C interstitial near the interface of SiO2 on the (0001) and (000-1) faces of 4H-SiC, model 3, 1.5 Å into the 4H-SiC from interface 1, the Si face, (0001), of 4H-SiC against SiO2, bonded to 2 C + 1 Si at charge +2, bonded to 1 C + 3 Si at charge -2 by HSE06 (remark: one site in one model; its depth differs with its charge; this method missed its lab check; includes rebonding) → optical charge-transition level from charge 0 to -1, relative to the 4H-SiC VBM 3.13 eV, E_relax after vertical transition (0 → -1) 0.69 eV, optical charge-transition level from charge -1 to 0, relative to the 4H-SiC VBM 1.36 eV, E_relax after vertical transition (-1 → 0) 1.08 eV, 1D configuration coordinate offset ΔQ, charge states 0/-1 3.3 amu^½ Å